Calculated properties

K2LiGaF6 (Fm-3m) by HSE06 -> calculated largest energy gap near the Fermi level 8.882 eV, calculated HOMO-LUMO energy gap ΔE<sub>HL</sub> 8.882 eV